First-principles data

crystal; case; method; remark; result
SiFI2 adsorbed on Si/Ti-terminated C54-TiSi2(131) (axes a < b < c); -; rev-vdW-DF2; -; "nearest surface Ti distance from adsorbate Si 2.53 Å; d_min(Si_ads-Si_surf) 2.84 Å; nearest surface Ti distance from adsorbate I 2.72 Å; r(F–Si) within the adsorbate 1.62 Å; d_max(Si-I) within the adsorbate 2.91 Å"
Si2H6 on unpassivated, bare Ti(0001); coverage 0.84 per nm², reacted: split into Si2H2 (on Ti) and 4 × H (on Ti), 4 Si-H bonds opened; rev-vdW-DF2; the program warned about an electronic state; minimum Si-Ti distance between adsorbate Si and surface Ti 2.46 Å
SiClI2* on Si-terminated TiSi(210) (cell axes b < c < a); -; rev-vdW-DF2; some starts fell apart, so it may be short-lived; "nearest surface Ti distance from adsorbate Si 2.50 Å; nearest surface Ti distance from adsorbate I 2.84 Å; r(Cl–Si) within the adsorbate 2.11 Å; d_max(Si-I) within the adsorbate 2.73 Å"
SiH4 adsorbed on Si/Ti-terminated Ti5Si3(0001); -; rev-vdW-DF2; the program warned about an electronic state; "nearest surface Ti distance from adsorbate Si 2.59 Å; nearest surface Ti distance from adsorbate H 1.86 Å; d_max(Si-H) within the adsorbate 1.65 Å"